MACE-MPA-0 (machine-learned potential) gives TiNiO<sub>3</sub> (R3c) (remark: not the ground state) a single-crystal elastic constant C44 of 52.12 GPa, a Voigt-Reuss-Hill Poisson ratio ν<sub>VRH</sub> of 0.333, an aggregate compressional wave velocity V<sub>P</sub> of 7.266 km s⁻¹, a v<sub>t</sub> (polycrystal) of 3.638 km s⁻¹ and a Debye temperature from elastic wave velocities of 555.3 K. PBEsol gives H<sub>4</sub>MnP<sub>3</sub>NS<sub>6</sub> (R3) a single-crystal elastic constant C44 of 6.49 GPa, a largest on-site spin moment of 4.140 μ_B, a Voigt-Reuss-Hill Poisson ratio ν<sub>VRH</sub> of 0.270, an aggregate compressional wave velocity V<sub>P</sub> of 4.040 km s⁻¹, a v<sub>t</sub> (polycrystal) of 2.267 km s⁻¹ and a Debye temperature from elastic wave velocities of 296.1 K. MACE-MPA-0 (machine-learned potential) predicts that SrNiGa<sub>6</sub> (P4/mmm) (keeping the CaNiGa<sub>6</sub> lattice) has a single-crystal elastic constant C44 of 36.76 GPa, a Voigt-Reuss-Hill Poisson ratio ν<sub>VRH</sub> of 0.287, an aggregate compressional wave velocity V<sub>P</sub> of 4.420 km s⁻¹, a v<sub>t</sub> (polycrystal) of 2.415 km s⁻¹ and a Debye temperature from elastic wave velocities of 303.2 K. PET-OMAD-S (machine-learned potential) gives La5Ag4Si (P4/mmm) a single-crystal elastic constant C44 of 19.18 GPa, a Voigt-Reuss-Hill Poisson ratio ν<sub>VRH</sub> of 0.389, an aggregate compressional wave velocity V<sub>P</sub> of 3.211 km s⁻¹, a v<sub>t</sub> (polycrystal) of 1.371 km s⁻¹ and a Debye temperature from elastic wave velocities of 155.8 K. PET-OMat-S (machine-learned potential) gives NiCo<sub>2</sub>Al<sub>3</sub> (I4/mmm) a single-crystal elastic constant C44 of 131.4 GPa, a Voigt-Reuss-Hill Poisson ratio ν<sub>VRH</sub> of 0.301, an aggregate compressional wave velocity V<sub>P</sub> of 6.658 km s⁻¹, a v<sub>t</sub> (polycrystal) of 3.549 km s⁻¹ and a Debye temperature from elastic wave velocities of 518.9 K. r2SCAN gives Ba<sub>2</sub>RuN<sub>2</sub> (I4/mmm) (remark: doubtful: differences from other cells or methods may come from unequal k-meshes, smearings or other settings) a single-crystal elastic constant C44 of 17.16 GPa. N12 gives NaIn<sub>3</sub>P<sub>2</sub>Te<sub>2</sub> (P-4m2) (remark: doubtful: the cell is unstable against strain in DFT) a single-crystal elastic constant C44 of 9.13 GPa, a Voigt-Reuss-Hill Poisson ratio ν<sub>VRH</sub> of 0.344, an aggregate compressional wave velocity V<sub>P</sub> of 3.534 km s⁻¹, a v<sub>t</sub> (polycrystal) of 1.725 km s⁻¹ and a Debye temperature from elastic wave velocities of 184.3 K. SevenNet-l3i5 (machine-learned potential) predicts that Hg<sub>4</sub>S<sub>3</sub>Se (P3m1) has a single-crystal elastic constant C44 of 11.25 GPa, a Voigt-Reuss-Hill Poisson ratio ν<sub>VRH</sub> of 0.374, an aggregate compressional wave velocity V<sub>P</sub> of 2.972 km s⁻¹, a v<sub>t</sub> (polycrystal) of 1.332 km s⁻¹ and a Debye temperature from elastic wave velocities of 147.3 K. MACE-MPA-0 (machine-learned potential) gives Ni<sub>4</sub>Cd<sub>3</sub>Al (I4/mmm) a single-crystal elastic constant C44 of 67.29 GPa, a Voigt-Reuss-Hill Poisson ratio ν<sub>VRH</sub> of 0.367, an aggregate compressional wave velocity V<sub>P</sub> of 4.356 km s⁻¹, a v<sub>t</sub> (polycrystal) of 1.994 km s⁻¹ and a Debye temperature from elastic wave velocities of 273.9 K. MACE-MPA-0 (machine-learned potential) predicts that BaAl<sub>2</sub>Ga<sub>2</sub>O<sub>7</sub> (P6<sub>3</sub>/m) (at a pressure of 4.5 GPa) has a single-crystal elastic constant C44 of 70.23 GPa, a Voigt-Reuss-Hill Poisson ratio ν<sub>VRH</sub> of 0.306, an aggregate compressional wave velocity V<sub>P</sub> of 7.124 km s⁻¹, a v<sub>t</sub> (polycrystal) of 3.768 km s⁻¹ and a Debye temperature from elastic wave velocities of 542.5 K. MACE-MPA-0 (machine-learned potential) gives LaSH (P-6m2) a single-crystal elastic constant C44 of 44.83 GPa, a Voigt-Reuss-Hill Poisson ratio ν<sub>VRH</sub> of 0.233, an aggregate compressional wave velocity V<sub>P</sub> of 5.314 km s⁻¹, a v<sub>t</sub> (polycrystal) of 3.134 km s⁻¹ and a Debye temperature from elastic wave velocities of 392.3 K. PET-OMAD-S (machine-learned potential) gives Lu<sub>5</sub>Sb<sub>3</sub>S (P6<sub>3</sub>/mcm) a single-crystal elastic constant C44 of 29.68 GPa, a Voigt-Reuss-Hill Poisson ratio ν<sub>VRH</sub> of 0.280, an aggregate compressional wave velocity V<sub>P</sub> of 3.399 km s⁻¹, a v<sub>t</sub> (polycrystal) of 1.878 km s⁻¹ and a Debye temperature from elastic wave velocities of 219.2 K. MACE-MPA-0 (machine-learned potential) predicts that InB<sub>4</sub>PSb<sub>4</sub> (I-4) has a single-crystal elastic constant C44 of 39.54 GPa, a Voigt-Reuss-Hill Poisson ratio ν<sub>VRH</sub> of 0.343, an empirical-model Hv of 4.887 GPa, an aggregate compressional wave velocity V<sub>P</sub> of 4.830 km s⁻¹, a v<sub>t</sub> (polycrystal) of 2.359 km s⁻¹ and a Debye temperature from elastic wave velocities of 294.1 K. MACE-MPA-0 (machine-learned potential) gives Ru<sub>2</sub>PtNiAl<sub>4</sub> (P4mm) a single-crystal elastic constant C44 of 99.32 GPa, a Voigt-Reuss-Hill Poisson ratio ν<sub>VRH</sub> of 0.296, an aggregate compressional wave velocity V<sub>P</sub> of 5.956 km s⁻¹, a v<sub>t</sub> (polycrystal) of 3.206 km s⁻¹ and a Debye temperature from elastic wave velocities of 448.2 K. PBEsol gives In5P2AsSb2 (I-4m2) a single-crystal elastic constant C44 of 32.24 GPa, a Voigt-Reuss-Hill Poisson ratio ν<sub>VRH</sub> of 0.298, an empirical-model Hv of 3.745 GPa, an aggregate compressional wave velocity V<sub>P</sub> of 4.002 km s⁻¹, a v<sub>t</sub> (polycrystal) of 2.147 km s⁻¹ and a Debye temperature from elastic wave velocities of 231.1 K. PBEsol predicts that Ca<sub>3</sub>Cu<sub>3</sub>As<sub>2</sub>Sb (P-62m) has a single-crystal elastic constant C44 of 56.88 GPa, a Voigt-Reuss-Hill Poisson ratio ν<sub>VRH</sub> of 0.237, an aggregate compressional wave velocity V<sub>P</sub> of 4.888 km s⁻¹, a v<sub>t</sub> (polycrystal) of 2.871 km s⁻¹ and a Debye temperature from elastic wave velocities of 354.0 K. CHGNet 0.3.0 (machine-learned potential) predicts that FeCoF<sub>6</sub> (R-3) has a single-crystal elastic constant C44 of 28.17 GPa, a Voigt-Reuss-Hill Poisson ratio ν<sub>VRH</sub> of 0.209, an aggregate compressional wave velocity V<sub>P</sub> of 4.025 km s⁻¹, a v<sub>t</sub> (polycrystal) of 2.441 km s⁻¹ and a Debye temperature from elastic wave velocities of 341.0 K. EAM (force field) predicts that Ti<sub>4</sub>Ni (I4/m) has a single-crystal elastic constant C44 of 71.49 GPa, a Voigt-Reuss-Hill Poisson ratio ν<sub>VRH</sub> of 0.364, an aggregate compressional wave velocity V<sub>P</sub> of 5.568 km s⁻¹, a v<sub>t</sub> (polycrystal) of 2.574 km s⁻¹ and a Debye temperature from elastic wave velocities of 340.1 K. MACE-MPA-0+D3(BJ) (machine-learned potential) gives K<sub>2</sub>HgGeSe<sub>4</sub> (I-42m) a single-crystal elastic constant C44 of 5.43 GPa, a Voigt-Reuss-Hill Poisson ratio ν<sub>VRH</sub> of 0.325, an aggregate compressional wave velocity V<sub>P</sub> of 2.784 km s⁻¹, a v<sub>t</sub> (polycrystal) of 1.418 km s⁻¹ and a Debye temperature from elastic wave velocities of 157.0 K. GFN1-xTB (tight binding) predicts that In<sub>4</sub>GaBN<sub>6</sub> (P3) has a single-crystal elastic constant C44 of 36.79 GPa, a Voigt-Reuss-Hill Poisson ratio ν<sub>VRH</sub> of 0.313, an aggregate compressional wave velocity V<sub>P</sub> of 5.089 km s⁻¹, a v<sub>t</sub> (polycrystal) of 2.656 km s⁻¹ and a Debye temperature from elastic wave velocities of 365.3 K. EAM (force field) gives Ag5Cu3 (P4/mmm) a single-crystal elastic constant C44 of 53.96 GPa, a Voigt-Reuss-Hill Poisson ratio ν<sub>VRH</sub> of 0.380, an aggregate compressional wave velocity V<sub>P</sub> of 3.932 km s⁻¹, a v<sub>t</sub> (polycrystal) of 1.733 km s⁻¹ and a Debye temperature from elastic wave velocities of 234.0 K. SevenNet-l3i5 (machine-learned potential) predicts that Mg<sub>2</sub>Sc<sub>3</sub>AlO<sub>8</sub> (R-3m) has a single-crystal elastic constant C44 of 66.24 GPa, a Voigt-Reuss-Hill Poisson ratio ν<sub>VRH</sub> of 0.286, an aggregate compressional wave velocity V<sub>P</sub> of 8.349 km s⁻¹, a v<sub>t</sub> (polycrystal) of 4.571 km s⁻¹ and a Debye temperature from elastic wave velocities of 669.7 K. Stillinger-Weber (force field) predicts that Hg<sub>2</sub>Zn<sub>2</sub>S<sub>3</sub>Se (R3m) has a single-crystal elastic constant C44 of 27.07 GPa, a Voigt-Reuss-Hill Poisson ratio ν<sub>VRH</sub> of 0.329, an aggregate compressional wave velocity V<sub>P</sub> of 4.258 km s⁻¹, a v<sub>t</sub> (polycrystal) of 2.149 km s⁻¹ and a Debye temperature from elastic wave velocities of 251.3 K. MACE-MPA-0 (machine-learned potential) predicts that NbSi<sub>4</sub>C<sub>5</sub> (R3m) has a single-crystal elastic constant C44 of 81.68 GPa, a Voigt-Reuss-Hill Poisson ratio ν<sub>VRH</sub> of 0.275, an aggregate compressional wave velocity V<sub>P</sub> of 9.267 km s⁻¹, a v<sub>t</sub> (polycrystal) of 5.162 km s⁻¹ and a Debye temperature from elastic wave velocities of 761.0 K.